rhombohedral ordered MgAl1.5Ga0.5O4 [R-3m] by SG4 → CBM effective mass 0.35 m_0
monoclinic BaSe2O5 [C2/c], isolated sheet, 2 monolayers by rVV10 → CBM effective mass 2.33 m_0
MgLaCuP2 [P3m1] by DFT (r2SCAN) → CBM effective mass 0.53 m_0
Ba2SrCaS4 [Cmmm] by WC (remark: doubtful) → CBM effective mass 0.43 m_0
orthorhombic MgCu2SiS2Se2 [Fmm2] by optPBE-vdW → CBM effective mass 0.18 m_0
trigonal BSe [P-3m1], isolated sheet, 3 monolayers by r2SCAN+D3(BJ) → CBM effective mass 0.34 m_0
monoclinic AsS2 [C2], isolated sheet, 3 monolayers by r2SCAN+D3(BJ)-ATM → CBM effective mass 1.32 m_0
monoclinic SrCO3 [P2_1/m] by TPSS (remark: doubtful) → CBM effective mass 1.22 m_0
MgCdS2 [Cm] by GLLB-SC → CBM effective mass 0.27 m_0
tetragonal SrBe2PAs [I4mm] by DFT-PBEsol → CBM effective mass 0.60 m_0
Li2TeI6 [R-3], sheet, 2 layers by rVV10 (remark: doubtful) → CBM effective mass 1.06 m_0
monoclinic magnesium vanadium iodide Mg2VI6 [C2/m] by rVV10 → CBM effective mass 1.96 m_0